DFT results

Q: What does DFT-r2SCAN give for Rb<sub>3</sub>NiH<sub>5</sub> in P4/mbm?
A: The electrons per atom (filled shells, Rb 4p) is 6.0, the band centre from the valence band top (filled shells, Rb 4p) is -11.49 eV, the electrons per atom (filled shells, Ni 3d) is 8.9, the band centre from the valence band top (filled shells, Ni 3d) is -0.69 eV, the electrons per atom (filled shells, H 1s) is 1.5 and the band centre from the valence band top (filled shells, H 1s) is -2.71 eV.

Task: estimate the DFT-r2SCAN result for Cu<sub>2</sub>Au<sub>3</sub>Ga<sub>2</sub> in C2/m.
Answer: electrons per atom (filled shells, Ga 4p) 2.4 and band centre from the Fermi level (filled shells, Ga 4p) -4.36 eV

Q: What does r²SCAN+rVV10 give for C<sub>8</sub>H<sub>16</sub>N<sub>2</sub>NiS<sub>2</sub> in C2/c?
A: The electrons per atom (filled shells, N 2p) is 3.1, the band centre from the valence band top (filled shells, N 2p) is -6.38 eV, the electrons per atom (filled shells, H 1s) is 0.7, the band centre from the valence band top (filled shells, H 1s) is -6.50 eV, the electrons per atom (filled shells, Ni 3d) is 8.7 and the band centre from the valence band top (filled shells, Ni 3d) is -1.18 eV.

Q: What does DFT-r2SCAN give for K2SnO2 in P212121?
A: The electrons per atom (filled shells, K 3p) is 5.9, the band centre from the valence band top (filled shells, K 3p) is -13.47 eV, the electrons per atom (filled shells, Sn 5s) is 1.3, the band centre from the valence band top (filled shells, Sn 5s) is -4.89 eV, the electrons per atom (filled shells, Sn 5p) is 1.5 and the band centre from the valence band top (filled shells, Sn 5p) is -2.36 eV.

Q: What does DFT-r2SCAN give for Ho<sub>5</sub>Os<sub>4</sub>Ge<sub>10</sub> in P4/mbm?
A: The electrons per atom (filled shells, Ho 5d) is 2.1, the band centre from the Fermi level (filled shells, Ho 5d) is -2.86 eV, the electrons per atom (filled shells, Os 5d) is 7.2, the band centre from the Fermi level (filled shells, Os 5d) is -2.62 eV, the electrons per atom (filled shells, Ge 4s) is 1.4 and the band centre from the Fermi level (filled shells, Ge 4s) is -8.93 eV.

Q: What does DFT-r2SCAN give for VIrCuGa in F-43m?
A: The electrons per atom (filled shells, Ga 4s) is 1.2, the band centre from the valence band top (filled shells, Ga 4s) is -7.99 eV, the electrons per atom (filled shells, Ga 4p) is 2.7 and the band centre from the valence band top (filled shells, Ga 4p) is -4.16 eV.

Q: What does DFT-r2SCAN give for Sc6PdAg5 in Cmmm?
A: The electrons per atom (filled shells, Sc 3d) is 1.8, the band centre from the Fermi level (filled shells, Sc 3d) is -1.84 eV, the electrons per atom (filled shells, Pd 4d) is 9.3, the band centre from the Fermi level (filled shells, Pd 4d) is -3.54 eV, the electrons per atom (filled shells, Ag 4d) is 9.7 and the band centre from the Fermi level (filled shells, Ag 4d) is -5.40 eV.

Q: What does DFT-r2SCAN give for La8CuAl2 in C2/m?
A: The electrons per atom (filled shells, Al 3p) is 2.1 and the band centre from the Fermi level (filled shells, Al 3p) is -1.39 eV.

Task: estimate the DFT-r2SCAN result for Sr<sub>2</sub>PtIrN<sub>2</sub> in Pmmm.
Answer: electrons per atom (filled shells, Pt 5d) 8.6, band centre from the Fermi level (filled shells, Pt 5d) -3.77 eV, electrons per atom (filled shells, Ir 5d) 7.8, band centre from the Fermi level (filled shells, Ir 5d) -2.58 eV, electrons per atom (filled shells, N 2p) 4.3 and band centre from the Fermi level (filled shells, N 2p) -4.78 eV

Task: estimate the DFT-r2SCAN result for Fe3Sn in Pmmn.
Answer: electrons per atom (filled shells, Fe 3d) 6.8, band centre from the Fermi level (filled shells, Fe 3d) -2.80 eV, electrons per atom (filled shells, Sn 5s) 1.5, band centre from the Fermi level (filled shells, Sn 5s) -8.55 eV, electrons per atom (filled shells, Sn 5p) 3.3 and band centre from the Fermi level (filled shells, Sn 5p) -4.06 eV

Task: estimate the DFT-r2SCAN result for La<sub>2</sub>Mg<sub>4</sub>IrAg in Amm2.
Answer: electrons per atom (filled shells, La 5d) 2.7, band centre from the Fermi level (filled shells, La 5d) -1.80 eV, electrons per atom (filled shells, La 4f) 0.2, band centre from the Fermi level (filled shells, La 4f) -1.32 eV, electrons per atom (filled shells, Ir 5d) 8.5 and band centre from the Fermi level (filled shells, Ir 5d) -2.28 eV

Q: What does DFT-r2SCAN give for CuAm<sub>3</sub>GeS<sub>7</sub> in P6<sub>3</sub>?
A: The electrons per atom (filled shells, Cu 3d) is 9.6, the band centre from the Fermi level (filled shells, Cu 3d) is -2.49 eV, the electrons per atom (filled shells, Am 6d) is 1.9, the electrons per atom (filled shells, Am 5f) is 6.4, the band centre from the Fermi level (filled shells, Am 5f) is -0.78 eV and the electrons per atom (filled shells, Ge 4s) is 1.2.

Task: estimate the DFT-r2SCAN result for Pd<sub>8</sub>Au<sub>2</sub>Te in Immm.
Answer: electrons per atom (filled shells, Te 5p) 3.7 and band centre from the Fermi level (filled shells, Te 5p) -5.48 eV

Task: estimate the DFT-r2SCAN result for Mg5Zn3 in Cmmm.
Answer: electrons per atom (filled shells, Zn 3d) 10 and band centre from the Fermi level (filled shells, Zn 3d) -7.59 eV

Q: What does DFT-r2SCAN give for Sc<sub>2</sub>Zr<sub>4</sub>N<sub>3</sub>S<sub>3</sub> in C2/c?
A: The electrons per atom (filled shells, S 3p) is 4.7 and the band centre from the Fermi level (filled shells, S 3p) is -5.41 eV.

Q: What does DFT-r2SCAN give for SrLaZnGa in F-43m?
A: The electrons per atom (filled shells, Ga 4s) is 1.4, the band centre from the Fermi level (filled shells, Ga 4s) is -5.83 eV, the electrons per atom (filled shells, Ga 4p) is 2.7 and the band centre from the Fermi level (filled shells, Ga 4p) is -1.22 eV.

Task: estimate the r²SCAN+rVV10 result for Tl<sub>2</sub>LaInCl<sub>6</sub> in P2<sub>1</sub>/c.
Answer: electrons per atom (filled shells, In 5s) 1.9, band centre from the valence band top (filled shells, In 5s) -1.77 eV, electrons per atom (filled shells, In 5p) 0.8, electrons per atom (filled shells, Cl 3p) 5.4 and band centre from the valence band top (filled shells, Cl 3p) -2.46 eV

Q: What does r²SCAN+rVV10 give for C<sub>9</sub>H<sub>8</sub>N<sub>2</sub>S<sub>5</sub> in P-1?
A: The electrons per atom (filled shells, S 3p) is 3.9 and the band centre from the valence band top (filled shells, S 3p) is -2.99 eV.

Task: estimate the DFT-r2SCAN result for Y<sub>2</sub>Au<sub>3</sub>Al<sub>4</sub>Ge in P-4m2.
Answer: electrons per atom (filled shells, Ge 4s) 1.3, band centre from the Fermi level (filled shells, Ge 4s) -9.00 eV, electrons per atom (filled shells, Ge 4p) 3.0 and band centre from the Fermi level (filled shells, Ge 4p) -4.04 eV

Task: estimate the DFT-r2SCAN result for Ca<sub>2</sub>Pd<sub>2</sub>Pt<sub>2</sub>As<sub>3</sub> in I-4m2.
Answer: electrons per atom (filled shells, As 4p) 3.9 and band centre from the Fermi level (filled shells, As 4p) -4.04 eV

Q: What does DFT-r2SCAN give for Ba<sub>2</sub>Rh<sub>2</sub>In in Immm?
A: The electrons per atom (filled shells, Ba 5p) is 5.9, the band centre from the Fermi level (filled shells, Ba 5p) is -13.69 eV, the electrons per atom (filled shells, Rh 4d) is 8.7, the band centre from the Fermi level (filled shells, Rh 4d) is -1.80 eV, the electrons per atom (filled shells, In 5s) is 1.5 and the band centre from the Fermi level (filled shells, In 5s) is -5.76 eV.

Q: What does r²SCAN+rVV10 give for BaPdAgSb2 in P4/nmm?
A: The electrons per atom (filled shells, Ba 5p) is 6.0, the band centre from the Fermi level (filled shells, Ba 5p) is -13.67 eV, the electrons per atom (filled shells, Pd 4d) is 9.4, the band centre from the Fermi level (filled shells, Pd 4d) is -3.04 eV, the electrons per atom (filled shells, Ag 4d) is 9.8 and the band centre from the Fermi level (filled shells, Ag 4d) is -5.32 eV.

Q: What does r²SCAN+U give for Cs<sub>2</sub>V<sub>3</sub>MoF<sub>12</sub> in R-3m?
A: The electrons per atom (filled shells, F 2p) is 5.7 and the band centre from the Fermi level (filled shells, F 2p) is -6.66 eV.

Task: estimate the r²SCAN+rVV10 result for Rb<sub>4</sub>RhSbCl<sub>12</sub> in P4/mmm.
Answer: electrons per atom (filled shells, Sb 5p) 2.2, electrons per atom (filled shells, Cl 3p) 5.5 and band centre from the valence band top (filled shells, Cl 3p) -3.01 eV

Q: What does DFT-r2SCAN give for Y<sub>4</sub>W<sub>2</sub>Al<sub>3</sub>C<sub>3</sub> in C2/c?
A: The electrons per atom (filled shells, Y 4d) is 2.1, the band centre from the Fermi level (filled shells, Y 4d) is -2.47 eV, the electrons per atom (filled shells, W 5d) is 4.7, the band centre from the Fermi level (filled shells, W 5d) is -2.99 eV, the electrons per atom (filled shells, Al 3p) is 2.2 and the band centre from the Fermi level (filled shells, Al 3p) is -2.49 eV.

Q: What does DFT-r2SCAN give for MgB4 in Pnma?
A: The electrons per atom (filled shells, B 2p) is 2.7 and the band centre from the valence band top (filled shells, B 2p) is -5.89 eV.

Task: estimate the DFT-r2SCAN result for La<sub>4</sub>Rh<sub>2</sub>Ga in Cc.
Answer: electrons per atom (filled shells, Ga 4s) 1.2, band centre from the Fermi level (filled shells, Ga 4s) -6.06 eV, electrons per atom (filled shells, Ga 4p) 2.1 and band centre from the Fermi level (filled shells, Ga 4p) -1.44 eV

Q: What does DFT-r2SCAN give for SrLa<sub>2</sub>Cu<sub>2</sub> in P4/mbm?
A: The electrons per atom (filled shells, La 5d) is 2.6, the band centre from the Fermi level (filled shells, La 5d) is -1.45 eV, the electrons per atom (filled shells, La 4f) is 0.1, the band centre from the Fermi level (filled shells, La 4f) is -1.43 eV, the electrons per atom (filled shells, Cu 3d) is 9.7 and the band centre from the Fermi level (filled shells, Cu 3d) is -3.14 eV.

Q: What does r²SCAN+rVV10 give for C<sub>30</sub>H<sub>22</sub>Fe<sub>2</sub>N<sub>4</sub>O<sub>4</sub> in P-1?
A: The electrons per atom (filled shells, N 2p) is 3.4, the band centre from the valence band top (filled shells, N 2p) is -5.27 eV, the electrons per atom (filled shells, H 1s) is 0.7, the band centre from the valence band top (filled shells, H 1s) is -7.02 eV, the electrons per atom (filled shells, Fe 3d) is 6.7 and the band centre from the valence band top (filled shells, Fe 3d) is -0.62 eV.

Task: estimate the DFT-r2SCAN result for Pd2AuZn4 in I4/mmm.
Answer: electrons per atom (filled shells, Pd 4d) 9.6, band centre from the Fermi level (filled shells, Pd 4d) -3.44 eV, electrons per atom (filled shells, Au 5d) 9.8, band centre from the Fermi level (filled shells, Au 5d) -5.57 eV, electrons per atom (filled shells, Zn 3d) 10 and band centre from the Fermi level (filled shells, Zn 3d) -7.66 eV

Task: estimate the DFT-r2SCAN result for Ta4GeB2As in P-6m2.
Answer: electrons per atom (filled shells, B 2p) 2.6, band centre from the Fermi level (filled shells, B 2p) -3.44 eV, electrons per atom (filled shells, As 4s) 1.5, band centre from the Fermi level (filled shells, As 4s) -12.03 eV, electrons per atom (filled shells, As 4p) 3.6 and band centre from the Fermi level (filled shells, As 4p) -4.10 eV

Q: What does DFT-r2SCAN give for V<sub>3</sub>CrFe<sub>2</sub> in P4/mmm?
A: The electrons per atom (filled shells, V 3d) is 3.9, the band centre from the Fermi level (filled shells, V 3d) is -2.12 eV, the electrons per atom (filled shells, Cr 3d) is 5.2, the band centre from the Fermi level (filled shells, Cr 3d) is -1.91 eV, the electrons per atom (filled shells, Fe 3d) is 6.7 and the band centre from the Fermi level (filled shells, Fe 3d) is -3.05 eV.